Simulation summary

[WC] Ba3NbSn2O9 [#164] (remark: doubtful: it includes the strain energy of another functional's geometry): mixing enthalpy with respect to Pm-3m BaSnO3 and Pm-3m BaNbO3 = 8.764 meV per atom